Calculated properties

CuCoSnSe4 (No. 74) by HSE06 → calculated band gap 0.7 eV